At the HSE06 level, Si on C's site near the interface of SiO2 on 4H-SiC(1-100) (1.0 Å into the 4H-SiC from interface 2, at a site bonded to 4 Si) (remark: one site in one model; one charge is only metastable; its rebonding leaves an atom further out short of a bond; this method missed its lab check) shows an E(+2/+1) − EV in terms of the 4H-SiC valence band edge of -0.02 eV, a depth of the +2/+1 charge transition level below the conduction band edge of 4H-SiC of 3.15 eV, a (+2/+1) charge transition level above the VBM of amorphous SiO2 of 2.48 eV and a (+2/+1) charge transition level below the CBM of amorphous SiO2 of 4.99 eV.